Calculated properties

BiO<sub>4</sub>Sc in P2/c, #13 was studied in r2SCAN, where its ⟨d<sub>NN</sub>⟩ (Sc site, 8-fold coordination) equals 2.402 Å.